Relaxed structures from a DFT study of a C vacancy near the interface of Al2O3 on 4H-SiC(0001)

They can include metastable forms and reference structures, such as a clean host or a free molecule. Learned potentials proposed many of the starting structures, and made any amorphous part.

A periodic cell (Al100C149H8O162Si150, charge +1, net moment 1 μB), relaxed in HSE06:
569
Lattice="10.6706 11.0892 0 -11.5242 11.0892 0 0.2194 0.2714 24.2736" pbc="T T T"
C -3.352 11.875 0.132
C 7.75 11.889 0.128
C -3.788 3.743 0.223
C -4.616 6.649 0.234
C 0.434 8.204 0.213
C -5.514 9.617 0.193
C 5.589 9.627 0.179
C -1.204 14.166 0.226
C -4.213 14.828 0.217
C -7.243 15.521 0.181
C 3.85 15.522 0.184
C -5.035 17.741 0.221
C 0.006 19.296 0.21
C 0.053 0.095 0.296
C -0.772 3.096 0.26
C -7.673 7.513 0.285
C 3.441 7.517 0.26
C -2.421 8.899 0.281
C -8.513 10.475 0.276
C 2.585 10.476 0.266
C -0.377 11.174 0.294
C -6.353 12.599 0.324
C 4.744 12.604 0.322
C -2.847 20.002 0.255
C 2.212 2.333 0.376
C 1.292 5.236 0.376
C 1.783 13.421 0.371
C 0.859 16.321 0.368
C -2.065 17.065 0.429
C -1.638 5.976 0.457
Si -2.494 2.522 0.803
Si -6.365 6.186 0.773
Si 4.746 6.186 0.757
Si 1.717 7.018 0.84
Si -4.208 8.391 0.805
Si 6.895 8.399 0.788
Si -5.044 11.345 0.812
Si 6.058 11.354 0.804
Si -2.922 13.602 0.796
Si -5.918 14.351 0.847
Si 0.457 1.843 0.898
Si -3.373 5.443 0.912
Si -7.182 9.205 0.91
Si 3.925 9.212 0.891
Si -10.228 9.898 0.885
Si 0.871 9.898 0.88
Si -2.101 10.672 0.866
Si 8.998 10.681 0.859
Si 0.027 12.925 0.883
Si 5.175 14.356 0.851
Si -3.793 16.532 0.902
Si 1.27 18.101 0.87
Si 2.636 4.049 1.001
Si -1.171 7.688 1.013
Si -8.038 12.155 0.989
Si 3.058 12.158 0.983
Si 2.202 15.14 1.003
Si -1.613 18.787 0.99
Si -0.385 4.756 1.087
Si -0.822 15.825 1.056
C -2.497 2.529 2.736
C -6.369 6.221 2.712
C 4.752 6.222 2.695
C 1.804 6.982 2.739
C -4.19 8.428 2.725
C 6.909 8.438 2.71
C -5.059 11.377 2.732
C 6.045 11.389 2.725
C -2.927 13.601 2.729
C 0.489 1.813 2.795
C 2.617 4.022 2.849
C -3.371 5.467 2.8
C -7.212 9.201 2.784
C 3.903 9.213 2.765
C -10.188 9.927 2.78
C 0.913 9.923 2.774
C -2.075 10.655 2.768
C 9.021 10.671 2.759
C -8.056 12.144 2.833
C 3.041 12.144 2.827
C 0.059 12.887 2.779
C -5.923 14.352 2.753
C 5.17 14.355 2.756
C 2.184 15.111 2.85
C -3.79 16.554 2.788
C 1.316 18.055 2.777
C -1.646 18.794 2.845
C -0.366 4.773 2.946
C -1.193 7.688 2.897
C -0.81 15.826 2.887
Si 5.192 7.948 3.346
Si -1.232 1.304 3.399
Si -2.108 4.239 3.442
Si -5.092 4.992 3.393
Si 3.075 5.753 3.386
Si -2.941 7.191 3.413
Si -5.919 7.942 3.362
Si -8.918 8.69 3.413
Si 2.207 8.709 3.381
Si -0.794 9.435 3.426
Si -3.786 10.153 3.382
Si 7.316 10.161 3.374
Si -6.759 10.905 3.417
Si 4.347 10.916 3.406
Si -9.773 11.648 3.423
Si 1.325 11.646 3.415
Si -1.658 12.383 3.395
Si -4.635 13.109 3.366
Si 6.461 13.118 3.368
Si -7.612 13.873 3.435
Si 3.478 13.876 3.435
Si -2.53 15.315 3.432
Si -5.5 16.078 3.381
Si 2.61 16.845 3.417
Si -3.365 18.289 3.404
Si -1.229 20.529 3.418
Si 0.913 3.519 3.475
Si 0.161 6.512 3.476
Si 0.477 14.595 3.461
Si -0.372 17.564 3.462
C -1.238 1.304 5.3
C 0.883 3.562 5.35
C -2.139 4.234 5.324
C 3.048 5.731 5.278
C -2.977 7.186 5.302
C -5.937 7.942 5.273
C 5.174 7.946 5.258
C -8.921 8.689 5.306
C 2.188 8.699 5.273
C -0.794 9.376 5.315
C -3.796 10.149 5.283
C 7.304 10.16 5.275
C -6.78 10.904 5.303
C 4.319 10.904 5.293
C 1.319 11.632 5.304
C -9.778 11.66 5.311
C -1.658 12.366 5.296
C -4.65 13.112 5.275
C 6.439 13.112 5.276
C -7.636 13.868 5.317
C 3.46 13.859 5.317
C 0.474 14.59 5.336
C -2.523 15.321 5.317
C -5.508 16.08 5.28
C 5.567 16.077 5.291
C 2.602 16.828 5.31
C -0.379 17.556 5.337
C -3.371 18.293 5.295
C -1.233 20.528 5.306
Si 1.797 6.976 5.847
Si 0.46 1.794 5.947
Si 2.613 4.015 5.941
Si -3.413 5.47 5.938
Si 4.759 6.231 5.913
Si -4.248 8.442 5.927
Si 6.877 8.438 5.911
Si -7.213 9.178 5.925
Si 3.906 9.18 5.91
Si 0.905 9.909 5.932
Si -2.097 10.642 5.926
Si 9.005 10.66 5.92
Si -5.074 11.39 5.916
Si 6.024 11.386 5.912
Si -8.063 12.138 5.928
Si 3.031 12.131 5.923
Si 0.045 12.865 5.938
Si -2.952 13.599 5.927
Si 8.129 13.59 5.937
Si 5.167 14.35 5.923
Si -5.918 14.356 5.917
Si 2.181 15.097 5.939
Si -0.813 15.826 5.945
Si -3.799 16.569 5.92
Si 4.303 17.315 5.929
Si 1.325 18.053 5.947
Si -1.665 18.796 5.927
Si 0.471 21.012 5.934
Si -0.478 4.708 6.006
Si -1.325 7.681 5.977
C 1.706 6.936 7.745
C 0.471 1.781 7.824
C 2.607 4.006 7.819
C -3.38 5.484 7.813
C 4.736 6.223 7.796
C -1.25 7.693 7.82
C -4.239 8.435 7.809
C 6.863 8.437 7.796
C -7.217 9.177 7.818
C 3.876 9.173 7.798
C 0.901 9.9 7.808
C -2.098 10.653 7.804
C 8.998 10.661 7.803
C -5.085 11.385 7.799
C 6.008 11.382 7.796
C -8.067 12.137 7.808
C 3.028 12.131 7.803
C 0.047 12.862 7.818
C -2.958 13.605 7.813
C 8.13 13.604 7.821
C -5.918 14.359 7.802
C 5.173 14.356 7.808
C 2.18 15.091 7.823
C -0.814 15.824 7.825
C -3.797 16.576 7.8
C 4.309 17.314 7.816
C 1.323 18.041 7.829
C -1.668 18.798 7.802
C 0.475 20.998 7.815
C -0.405 4.734 7.854
Si 1.316 5.219 8.449
Si 3.446 7.447 8.412
Si 0.46 8.178 8.437
Si -2.543 8.939 8.447
Si 8.569 8.932 8.436
Si 2.602 10.414 8.446
Si -0.382 11.132 8.433
Si -3.392 11.88 8.441
Si 7.7 11.872 8.444
Si -6.354 12.631 8.424
Si 4.739 12.626 8.424
Si -9.338 13.366 8.449
Si 1.758 13.365 8.448
Si -1.248 14.091 8.435
Si -7.202 15.585 8.434
Si 3.889 15.585 8.443
Si -2.093 17.078 8.442
Si -5.073 17.801 8.445
Si -0.81 22.22 8.437
Si -0.833 2.985 8.451
Si -1.687 5.98 8.468
Si -4.657 6.71 8.463
Si -5.514 9.665 8.463
Si 5.586 9.658 8.451
Si -8.495 10.416 8.454
Si -4.217 14.868 8.454
Si 6.869 14.862 8.465
Si 0.894 16.315 8.462
Si 3.026 18.542 8.458
Si 0.038 19.269 8.451
C -0.84 2.983 10.323
C -1.658 6.002 10.325
C -4.645 6.706 10.343
C 3.429 7.441 10.31
C 0.471 8.159 10.325
C -2.537 8.939 10.316
C 8.56 8.94 10.31
C 2.598 10.426 10.346
C -0.378 11.115 10.311
C -3.414 11.873 10.333
C 7.677 11.869 10.336
C -6.355 12.645 10.293
C 4.739 12.64 10.293
C -1.262 14.075 10.312
C -7.203 15.579 10.325
C 3.892 15.578 10.335
C -2.078 17.094 10.311
C -5.073 17.796 10.325
C 0.046 19.255 10.342
C -0.806 22.207 10.316
C 1.315 5.207 10.351
C 5.569 9.65 10.35
C -5.522 9.657 10.364
C -8.497 10.429 10.356
C -9.335 13.374 10.354
C 1.763 13.37 10.355
C -4.208 14.891 10.367
C 6.885 14.889 10.375
C 0.891 16.295 10.367
C 3.018 18.536 10.351
Si 0.467 1.76 10.903
Si 2.62 4.007 10.942
Si -0.423 4.724 10.942
Si 4.747 6.226 10.919
Si 3.86 9.162 10.937
Si 0.897 9.879 10.941
Si -2.108 10.659 10.905
Si 8.987 10.656 10.905
Si 0.039 12.851 10.896
Si -2.977 13.595 10.897
Si 8.112 13.59 10.905
Si -5.906 14.359 10.917
Si 5.185 14.354 10.921
Si 2.19 15.093 10.949
Si -0.85 15.816 10.938
Si 4.322 17.311 10.945
Si -3.328 5.546 11.044
Si 1.739 6.921 10.955
Si -1.252 7.725 10.958
Si -4.236 8.424 11
Si 6.862 8.423 10.988
Si -7.231 9.169 10.957
Si -5.13 11.386 10.977
Si 5.961 11.376 10.973
Si -8.041 12.159 10.958
Si 3.054 12.156 10.958
Si -3.751 16.64 11.029
Si 1.315 18.012 10.968
Si -1.678 18.816 10.957
Si 0.472 20.972 10.951
H 0.497 1.716 12.376
H 4.702 6.222 12.409
H 0.063 12.8 12.37
H 4.294 17.284 12.435
O -0.531 4.661 12.522
O -2.026 10.736 12.536
O 9.069 10.74 12.537
O -0.97 15.748 12.519
O 2.78 4.025 12.62
O 1.829 6.878 12.613
O -1.355 7.902 12.607
O -4.191 8.293 12.595
O 6.898 8.295 12.585
O 3.734 9.242 12.589
O -7.349 9.262 12.606
O 0.878 9.671 12.58
O -5.356 11.438 12.605
O 5.73 11.41 12.598
O 3.202 12.243 12.633
O -7.894 12.254 12.632
O -3.092 13.53 12.558
O 7.999 13.532 12.563
O -5.914 14.286 12.588
O 5.183 14.28 12.591
O 2.352 15.107 12.627
O 1.401 17.967 12.628
O -1.787 18.995 12.607
O 0.455 20.774 12.593
O -3.113 5.722 12.666
O -3.55 16.821 12.652
Al -6.857 10.833 13.476
Al 4.234 10.813 13.465
Al -3.425 18.523 13.546
Al -2.991 7.432 13.556
Al -7.499 13.998 13.551
Al 3.597 13.998 13.555
Al -1.733 4.094 13.671
Al 2.008 8.485 13.66
Al -0.933 9.434 13.683
Al -4.619 13.451 13.75
Al -2.158 15.171 13.671
Al 1.58 19.578 13.671
Al -1.367 20.526 13.686
Al -1.962 12.126 13.75
Al 9.13 12.129 13.752
Al 6.477 13.465 13.763
Al 2.55 5.413 13.933
Al 2.125 16.507 13.935
O -0.772 2.61 14.135
O -1.192 13.693 14.134
O -0.62 11.113 14.403
O 10.468 11.116 14.409
O -3.353 3.779 14.587
O -2.397 8.905 14.613
O -8.381 10.14 14.594
O 2.717 10.133 14.587
O -3.569 12.115 14.599
O 7.522 12.119 14.598
O -6.384 13.044 14.632
O 4.719 13.056 14.637
O -3.782 14.862 14.58
O -2.835 19.999 14.608
O 3.93 4.389 14.725
O 2.867 7.077 14.715
O 3.506 15.483 14.727
O 2.446 18.171 14.722
O 0.479 8.78 14.768
O 0.047 19.871 14.771
Al -10.016 11.037 14.873
Al 1.086 11.037 14.877
O -9.508 12.751 14.882
O 1.595 12.751 14.887
O 1.263 4.541 14.954
O 0.839 15.63 14.956
Al 0.702 2.79 15.061
O -1.326 5.216 15.057
O -5.954 10.476 15.138
O 5.138 10.476 15.135
Al 0.279 13.88 15.062
O -1.752 16.294 15.056
O -3.463 6.823 15.242
O -3.887 17.909 15.234
Al -3.138 5.141 15.726
Al -3.563 16.228 15.719
Al -4.416 11.185 15.781
Al 6.678 11.184 15.776
Al 0.144 5.483 15.98
Al -0.283 16.571 15.979
Al -7.282 9.619 16.064
Al 3.815 9.619 16.064
Al -2.943 8.385 16.22
Al -6.785 12.465 16.242
Al 4.312 12.466 16.24
Al -3.373 19.475 16.216
Al -7.086 15.476 16.414
Al 4.013 15.479 16.414
Al 2.835 7.162 16.475
Al 2.41 18.253 16.48
O -0.14 2.391 16.642
O 0.97 6.892 16.613
Al 0.375 8.621 16.595
O -10.517 10.672 16.622
O 0.579 10.673 16.625
O -0.568 13.479 16.641
O 0.543 17.98 16.613
Al -0.053 19.709 16.598
O -6.572 8.011 16.825
O 4.523 8.009 16.819
O -8.793 8.882 16.842
O 2.304 8.883 16.845
O -5.3 15.462 16.755
O 5.8 15.464 16.758
O -3.73 10.016 16.897
O 7.365 10.018 16.892
O -5.126 12.474 16.892
O 5.97 12.472 16.892
O -7.63 11.122 17.025
O 3.464 11.123 17.023
O -7.479 13.859 17.134
O 3.62 13.861 17.132
O -1.818 19.554 17.148
O -1.389 8.464 17.151
O -2.212 5.068 17.322
O 3.248 5.534 17.259
O -2.641 16.158 17.319
O 2.823 16.624 17.26
Al 0.235 0.943 17.565
O 0.347 4.706 17.637
Al -0.194 12.034 17.569
O -0.08 15.794 17.636
O -3.803 7.452 17.718
Al -4.676 14.038 17.693
Al 6.422 14.036 17.694
O -4.234 18.542 17.709
Al -1.059 3.57 17.756
Al -1.488 14.66 17.754
Al -9.178 10.438 17.857
Al 1.917 10.441 17.86
O -2.995 13.716 18.09
O 8.103 13.716 18.089
Al -5.469 7.784 18.201
Al 5.627 7.784 18.197
Al 1.88 5.166 18.414
Al -2.461 6.474 18.366
O -9.681 12.181 18.384
O 1.415 12.186 18.384
Al 1.453 16.256 18.412
Al -2.886 17.571 18.359
O -1.439 11.227 18.549
O 9.656 11.23 18.543
O 0.582 9.064 18.632
Al -8.25 13.197 18.578
Al 2.849 13.2 18.575
O 0.156 20.157 18.628
Al -3.965 10.311 18.686
Al 7.128 10.316 18.678
O -5.544 9.481 18.894
O 5.548 9.485 18.883
Al -1.198 9.061 18.971
Al -1.625 20.162 18.971
O -0.469 2.626 19.244
O 2.372 3.552 19.206
O -0.895 13.711 19.241
O 1.948 14.642 19.203
O -8.389 9.981 19.342
O -1.281 7.237 19.425
O 2.697 9.996 19.352
Al -2.376 12.551 19.401
Al 8.724 12.552 19.401
O -5.358 14.551 19.362
O 5.739 14.55 19.362
O -1.706 18.333 19.418
O -5.734 6.461 19.516
O 5.362 6.459 19.511
O -6.925 12.276 19.486
O 4.173 12.279 19.481
O -2.894 9.311 19.623
O 8.196 9.312 19.614
O -4.152 11.9 19.554
O 6.944 11.903 19.552
O 1.696 6.429 19.687
Al -6.784 10.467 19.676
Al 4.31 10.469 19.668
O 1.272 17.52 19.681
O -2.964 5.51 19.775
Al 1.786 8.415 19.838
O -3.39 16.609 19.769
Al 1.355 19.511 19.842
Al -4.622 5.116 19.95
Al -5.046 16.208 19.944
Al 1.008 2.841 20.125
Al 0.583 13.928 20.117
Al -5.605 13.14 20.456
Al 5.496 13.137 20.452
O -7.727 8.119 20.628
O 3.39 8.128 20.601
Al -1.669 6.29 20.931
Al -2.089 17.386 20.922
O -0.883 9.691 20.999
O -1.312 20.792 20.971
Al -6.667 6.887 21.058
Al 4.434 6.891 21.056
O -10.005 12.46 21.052
O 1.087 12.461 21.057
O 0.681 4.177 21.215
O -1.911 12.245 21.206
O 9.191 12.248 21.205
O 0.257 15.269 21.2
Al 1.504 5.811 21.431
Al -2.58 9.186 21.423
Al 8.521 9.196 21.412
O -6.586 10.32 21.442
O 4.515 10.328 21.434
Al 1.084 16.901 21.425
O 1.379 9.068 21.529
Al -0.374 11.357 21.504
Al 10.729 11.356 21.506
O 0.944 20.191 21.528
O 3.423 5.478 21.616
O -7.104 13.646 21.615
O 3.997 13.645 21.612
O 3 16.56 21.611
O -0.079 6.838 21.744
O -2.817 7.399 21.719
O -0.494 17.937 21.731
O -3.229 18.497 21.718
O -4.651 5.145 21.789
O 5.741 7.876 21.846
O -4.319 13.429 21.796
O 6.779 13.43 21.795
O -5.073 16.238 21.783
O -5.371 7.87 21.863
O -1.85 4.697 22.035
Al -8.068 9.33 22.049
Al 3.036 9.334 22.03
O -3.83 10.354 21.982
O 7.27 10.362 21.973
O -2.275 15.79 22.02
Al -8.541 12.534 22.137
Al 2.562 12.537 22.13
Al -3.268 12.03 22.385
Al 7.833 12.034 22.382
Al -3.441 3.957 22.527
Al -0.016 8.533 22.525
Al -5.35 9.589 22.498
Al 5.753 9.593 22.485
Al -3.863 15.048 22.521
Al -0.434 19.619 22.526
Al -4.212 6.782 22.576
Al -7.579 15.155 22.621
Al 3.52 15.155 22.623
Al -4.628 17.877 22.565
Al -0.682 15.311 22.74
Al -0.257 4.226 22.758
O 2.759 10.966 23.041
O 3.565 8.074 23.127
O -8.333 10.966 23.052
O -2.159 20.247 23.134
O 2.612 2.818 23.196
O 1.225 5.268 23.242
O -7.558 8.068 23.152
O -1.744 9.123 23.158
O -0.052 11.428 23.156
O -11.134 11.477 23.158
O 2.188 13.906 23.192
O 0.801 16.356 23.23
H -6.16 12.863 23.504
H 4.937 12.874 23.502
H -1.354 6.294 23.642
H -1.793 17.384 23.615
